Compound  Space group  System  Theory  Remark  Result
neutral Si atom interacting with a neutral S atom in vacuum  -  lowest electronic state found, relative to the separate atoms  scalar-relativistic ωB97M-V  not checked against measurements  pair potential V(r) at r = 0.4 Å 1099.7 eV; pair potential V(r) at r = 0.45 Å 807.7 eV; pair potential V(r) at r = 0.5 Å 594.9 eV; pair potential V(r) at r = 0.6 Å 340.3 eV; pair potential V(r) at r = 0.7 Å 208.6 eV; pair potential V(r) at r = 0.8 Å 134.9 eV
an isolated pair of neutral Se and Kr atoms  -  lowest electronic state found, relative to the separate atoms  scalar-relativistic r2SCAN  not checked against measurements  pair potential V(r) at r = 0.3 Å 7898.3 eV; pair potential V(r) at r = 0.35 Å 5320.2 eV; pair potential V(r) at r = 0.4 Å 3713.9 eV; pair potential V(r) at r = 0.45 Å 2647.2 eV; pair potential V(r) at r = 0.5 Å 1950.4 eV; pair potential V(r) at r = 0.6 Å 1099.6 eV
HfZrO₄  P2₁, no. 4  Nᵢ, an ordered alloy, in the growth that favours it most, with chemical potentials relative to the elements of -1.03 eV for N  r2SCAN with HSE06 band edges  a lower state may be missing; not checked against measurements  formation energy (charge +3, Fermi level at VBM) 0.80 eV; formation energy (charge +2, Fermi level at VBM) 2.28 eV; formation energy (charge +1, Fermi level at VBM) 3.60 eV; formation energy (charge 0, Fermi level at VBM) 5.55 eV; formation energy (charge -1, Fermi level at VBM) 8.34 eV; formation energy (charge -2, Fermi level at VBM) 12.10 eV
an isolated pair of neutral Mg and Mo atoms  -  lowest electronic state found, spin-unrestricted  scalar-relativistic r2SCAN  -  net number of unpaired electrons at 2.2 Å 6; net number of unpaired electrons at 2.4 Å 6; net number of unpaired electrons at 2.6 Å 6; net number of unpaired electrons at 2.8 Å 6
a-InGaZnO₄ (cooling rate 3 K/ps)  -  In atom (neighbours O at 2.06, 2.11, 2.13, 2.20, 2.26 and 2.39 Å; nearest metal In at 3.07 Å; 5.12 Å from the defect) at an O vacancy (charge +1; the missing O was bonded to 1 In, 1 Ga and 2 Zn; nearest metals Ga at 1.8 Å, Zn at 2.1 Å, Zn at 2.5 Å, In at 2.6 Å and Ga at 3.5 Å)  r²SCAN  a learned potential made the glass; it may ionize in a larger cell; this form is never the stable one in HSE06  l = 0 component of the spin population in the atom's PAW augmentation sphere 0.003 electrons; α minus β p-electron population in the atom's PAW sphere 0.002 electrons; on-site d spin population (PAW sphere) 0.000 electrons
Si(100)(2×1)-H, one H atop each dimer atom  -  etch step (*Si)2(*SiH)SiF + HF(g) → (*Si)(*SiH)SiF2 + *SiH (HF breaking the Si-Si back bond), 1.18 nm² cell  r2SCAN+rVV10  not checked against measurements  adsorption energy before reaction (negative if bound) -0.39 eV; reaction energy referenced to the separated reactants -0.87 eV
gaseous TaI⁺  -  quartet, cation of: tantalum monoiodide  PBE0-D3(BJ)//ωB97X-D3(BJ)  the doublet is spin-contaminated, so the true gap may differ much  ΔE_el(quartet → doublet) 0.42 eV
reaction of H₃O⁺(aq) with the SiO₂ model cluster Si(OSiH₃)₂F-OSiH₃ that hydrolyzes the Si–O bond  -  3 further explicit waters, etchant at 1 mol/L, associative path  B3LYP-D4/C-PCM  this method missed its lab check; probably too high, as the hydronium must stay beside the bond  free-energy increase ΔG at 25 °C between the two states identified by ωB97M-V as setting the barrier 112.6 kJ/mol
surface-bound CN on the mixed Co/Si-terminated (110) plane of CoSi₂  -  1.21 nm² cell  RPBE//rev-vdW-DF2  not checked against measurements  adsorbate formation energy, averaged over all adsorbates at 0.8/nm², with respect to CH₄(g), NH₃(g) and H₂(g) 2.98 eV; adsorbate formation energy, averaged over all adsorbates at 3.3/nm², with respect to CH₄(g), NH₃(g) and H₂(g) 3.02 eV; adsorbate formation energy, averaged over all adsorbates at 4.9/nm², with respect to CH₄(g), NH₃(g) and H₂(g) 2.96 eV; adsorbate formation energy, averaged over all adsorbates at 6.6/nm², with respect to CH₄(g), NH₃(g) and H₂(g) 3.11 eV; adsorbate formation energy, averaged over all adsorbates at 8.2/nm², with respect to CH₄(g), NH₃(g) and H₂(g) 3.23 eV; adsorbate formation energy, averaged over all adsorbates at 9.9/nm², with respect to CH₄(g), NH₃(g) and H₂(g) 3.36 eV
a-HfO₂-coated a-InGaZnO₄  -  O atom (bonded to 1 Al at 1.82 Å, 1 Ga at 1.90 Å and 1 In at 2.27 Å; bonded to the added Al; 6.5 Å into the amorphous InGaZnO4 from the interface) at Al on Ga's site with added H (charge +1; 6.1 Å into the amorphous InGaZnO4 from the interface) in a stack  HSE  one small model of the interface  ground-state IAO charge of O -0.84 e
clean NiSi(010) (Pnma setting, b the shortest axis)  -  B atom (bonded to 4 H and B, and to 2 Ni of the surface) of intact adsorbed B2H6, coverage 0.89 per nm²  PBEsol ΔSCF on r2SCAN+rVV10 geometries  not checked against measurements; the thin slab distorts; the surface is metastable, as it has a lower form; at best metastable, as a reacted form is lower; a bond of the surface opens  B 1s binding energy shift with respect to B bound to 4 H and another B in gaseous B₂H₆ (adsorbate-free surface's work function added) -1.69 eV
a free-standing (101) film of 5 cation layers cut from tetragonal (P42/nmc) ZrO2  -  indexed on a 3.6 × 3.6 × 5.2 Å cell, with 5 H2O taken up on each face per 45 Å² cell  r2SCAN+rVV10  not checked against measurements; some molecules are loosely bound and turn easily; sensitive to the arrangement of H; the k-mesh can miss a band edge  EA (bulk band edge, higher-vacuum-level surface) 2.00 eV; bulk-referenced electron affinity (lower-vacuum-level side) 0.79 eV
MoI₄* + SiH₃* → MoI₃* + SiH₃I* on tetragonal MoSi₂(112) (Si termination)  -  -  optB88-vdW//rev-vdW-DF2  this method puts whole depositions too far uphill  Δ_rE for separately adsorbed species -0.55 eV
MgO  Fm3̄m, no. 225  O recoil, bonded to 6 Mg, 184-atom cell at 0 K, kicked along [-0.24 -0.73 1], 37° from pointing at a bonded neighbour, on a line that passes 0.7 Å from the O atom 2.9 Å ahead, one trajectory after a recoil of 24.8 eV  HSE06 on r2SCAN geometries  not checked against measurements  highest potential energy of any trajectory frame, referenced to the ideal crystal 19.05 eV
Ta- and N-doped o-HfO₂ (Pca2₁), Ta on 3.12% of cation sites and N on 1.56% of anion sites  -  stress-free, one quasi-random Hf31TaO63N cell, uniform polarization reversal with the polar and spacer layers swapping roles  r2SCAN+rVV10  this method missed its lab check; another path to the same state is lower; real films switch at far lower fields  forward-switching intrinsic E_c, from the steepest gradient of the energy–polarization path 15.8 MV/cm; intrinsic coercive field from the maximum slope of the switching path, backward 15.9 MV/cm
HexSH adsorbed on amorphous Si3N4 with 4.3 NH2 and 4.3 NH per nm²  -  coverage 0.86 per nm², intact  r2SCAN+rVV10  one small patch, and a learned potential made the glass; the surface is metastable, as it has a lower form  slab deformation energy 0.03 eV; adsorbate distortion energy 0.10 eV; interaction energy (E_int) of the distorted fragments, adsorbate and surface -0.96 eV; dispersion component of the adsorption energy from the nonlocal correlation functional -0.49 eV
W₂C  P3̄1m, no. 162  Hᵢ, most stable site, H next to 6 W and 2 C, H taken from H2 gas  r²SCAN  not checked against measurements  solution energy without ZPE correction 0.61 eV; E_sol (with ZPE) 0.58 eV
an extra Ir atom in amorphous NbN  -  relaxed from the largest voids, mean over sites  PBEsol on r2SCAN geometries  not checked against measurements; a learned potential made the glass; the glass settled further at some sites  formation energy with μ_Ir = E(bulk Ir) 0.57 eV
breakdown of Ti(HBr)(NH)Br₂ already adsorbed on N/Ti-terminated TiN(100) into Ti(NH)Br₂* and HBr*  -  -  harmonic transition-state theory on RPBE//rev-vdW-DF2  freeing the products takes more than this barrier; a reactant or product has no intact minimum  log10(k_1/s⁻¹), forward step, T = 200 °C 13.0; log10(k_1/s⁻¹), forward step, T = 300 °C 13.0; log10(k_1/s⁻¹), forward step, T = 400 °C 13.0
aqueous complexation reaction [Ru(NH₃)₄(H₂O)₂]3+ + NH₃ = [Ru(NH₃)₅(H₂O)]3+ + H₂O  -  -  ωB97M-V/SMD//B3LYP-D4 with no outer waters  this method missed its lab check; the method's mean absolute error on like measurements is 8.1 log units  log K for binding at 25 °C 8.4; standard Gibbs free energy of reaction at 25 °C -47.9 kJ/mol
non-crystalline In–Ga–Zn oxide with [In]:[Ga]:[Zn] = 1:3:6  -  O atom (of a hydroxyl; neighbours Ga at 1.89 Å (which has 4 O), Zn at 1.99 Å (4 O), Zn at 2.12 Å (5 O); H at 0.981 Å; 0.98 Å from the defect) at interstitial H (charge -1; as a hydroxyl; nearest metals Ga at 2.3 Å, Zn at 2.4 Å, Zn at 2.5 Å, Zn at 2.6 Å and Zn at 2.6 Å)  r²SCAN  such values missed their lab check; a learned potential made the glass; metals trap two of the electrons, and in HSE06 such forms are almost never as stable as charge +1; includes a lasting rearrangement of the glass; the sign means little, as η is near 1  NQCC C_Q for ¹⁷O 5.11 MHz; EFG asymmetry parameter η 0.93
the gas-phase dissociative ionization e⁻ + CHF2CN → CHF2⁺ + CN + 2 e⁻  -  parent molecule: difluoroacetonitrile  r2SCAN-D4//ωB97X-D3(BJ)  -  reaction threshold energy from thermochemistry at 0 K 13.42 eV
O3 adsorbed on 4H-SiC(0001), with one OH on each top Si atom  -  coverage 1.02 per nm², intact  r2SCAN+rVV10  not checked against measurements; the gap nearly closes, so it's sensitive to the cell and method; an idealized termination  adsorption energy (negative if bound) -0.27 eV
an adatom of Mo on free-standing monolayer 2H-MoS2  -  -  dielectric-dependent range-separated hybrid r2SCAN  -  stable charge state at midgap Fermi level 1 e; q_max (stable charge states) 1 e; stable charge state, min. -1 e